r2SCAN+rVV10+SOC predicts that a (11-20)-oriented rhombohedral CsScS2 surface [R3m] (t_film = 13.4 Å) has an ionization energy of 4.1 eV.
sX-LDA predicts that a (010)-oriented monoclinic Si3Ge2Sn surface [Cm] (film thickness: 4.0 Å, termination: H) has an ionization energy of 5.3 eV.